[transition-state theory on optB88-vdW//r2SCAN+rVV10] W (110), bare, reaction MoO2Cl2 → MoO2Cl* + Cl* at a full inhibitor layer of butanethiol (bound by BuSH → C4H9S* + ½ H2; 6.1 per nm²), 1.48 nm² cell, gas at 10 Pa (remark: not checked against measurements; from a constrained structure, not a true saddle; the adsorbed precursor is ionized, so this holds only at about one per cell; the inhibitors move aside, over an unknown barrier; the top may be a constrained point on the way into the layer; with estimated vibrations): log10 of the rate constant of the reaction from the adsorbed state in s⁻¹ (400 °C) = -8.7
[transition-state theory on rev-vdW-DF2//r2SCAN+rVV10] amorphous MoO₃, OH coverage 4.1 nm⁻² (native MoOx model), reaction O-[C6H11]* + Hf(NMe2)4 → O-Hf(NMe2)3* + [C6H11]NMe2 (Hf(NMe2)4 = tetrakis(dimethylamido)hafnium) at a full inhibitor layer of 3-hexyne (bound by hexyne + H* → C6H11*; 2.7 per nm²), 1.46 nm² cell, gas at 10 Pa (remark: not checked against measurements; a higher saddle may lie on the way; a structure isn't fully relaxed; from a constrained structure, not a true saddle; its electronic state is in doubt; one patch of a glass that a learned potential made; other bonds change too; the true top may be higher; with estimated vibrations): log10 of the reaction probability per collision (250 °C) = 0.0
[transition-state theory on rev-vdW-DF2//r2SCAN+rVV10] Mo(PhEt)2-exposed amorphous TiO₂ (4.1 OH·nm⁻²) carrying O-Mo(PhEt)(PhEt·H)* from reaction with O-H*, reaction Mo(PhEt)(PhEt·H)* + H2 → MoH(PhEt)(PhEt·H)* + H* (with that H on an atom that held the fragment), 1.46 nm² cell, gas at 10 Pa (remark: not checked against measurements; a by-product's leaving isn't counted; a lower path may exist; a product has no bond to the surface, and might desorb; one patch of a glass that a learned potential made; other bonds change too; the precursor's own reaction is doubtful; the product can fall back, so it assumes a further step that takes 1 s; with estimated vibrations): log10 of the net rate per site in s⁻¹, ignoring competing reactions (150 °C) = -12.0, log10 of the net rate per site in s⁻¹, ignoring competing reactions (250 °C) = -11.4, log10 of the net rate per site in s⁻¹, ignoring competing reactions (350 °C) = -11.2, log10 of the net rate per site in s⁻¹, ignoring competing reactions (450 °C) = -11.2
[r2SCAN+rVV10] Cu (111), bare, reaction [C7H5O2]* + HfCl4 → Cl* + [C7H5O2]HfCl3* at a full inhibitor layer of benzoic acid (bound by PhCOOH → C7H5O2* + ½ H2; 5.4 per nm²), 1.48 nm² cell (remark: not checked against measurements; a chelated product may be lower; includes a rearrangement of the surface): reaction energy (from the separated reactants to the adsorbed products) = -0.71 eV
[transition-state theory on r2SCAN+rVV10] disordered RuO2 layer on Ru(0001), with 3.8 OH per nm² (a model of ruthenium's native oxide), carrying the product of WF6 → WF5* + F* (with further changes of bonds), H2 adsorbed, 1.57 nm² cell, gas at 10 Pa (remark: not checked against measurements; one patch of a glass that a learned potential made; the precursor's own reaction is doubtful): log10 of the equilibrium fractional coverage by the intact molecule, ignoring reactions (250 °C) = -7.8
[HSE06-D3(BJ)//r2SCAN+rVV10] α-cristobalite SiO₂(101) slab terminated with NH₂ at 4.9 groups/nm², methoxo(methyl)bis(methylcyclopentadienyl)hafnium adsorbed, 1.63 nm² cell (remark: not checked against measurements; the slab has a lower form; the surface is metastable, as it has a lower form): molecular adsorption energy (negative if bound) = -1.04 eV
[transition-state theory on r2SCAN+rVV10] CoSi₂(111) (bare, Si-Co-Si termination), reaction HfCl4 → HfCl3* + Cl* at a full inhibitor layer of aniline (bound by aniline → C6H6N* + H*; 3.6 per nm²), 1.10 nm² cell, gas at 10 Pa (remark: not checked against measurements; from a constrained structure, not a true saddle; the product can fall back, so it assumes a further step that takes 1 s; the top may be a constrained point on the way into the layer; with estimated vibrations): log10 of the net rate per site in s⁻¹, ignoring competing reactions (150 °C) = -11.8, log10 of the net rate per site in s⁻¹, ignoring competing reactions (250 °C) = -12.1, log10 of the net rate per site in s⁻¹, ignoring competing reactions (350 °C) = -12.2
[rev-vdW-DF2//r2SCAN+rVV10] amorphous WO₃, OH coverage 4.1 nm⁻² (native WOx model), reaction Mo(cht)(CO)3 → C10H7MoO3* + H* (by C-H scission; Mo(cht)(CO)3 = tricarbonyl(cycloheptatriene)molybdenum), 1.46 nm² cell (remark: r2SCAN+rVV10 missed its lab check on barriers; a higher saddle may lie on the way; an unconfirmed saddle; one patch of a glass that a learned potential made): activation barrier (from the adsorbed state) = 2.11 eV, transition-state energy (relative to the separated reactants) = 1.31 eV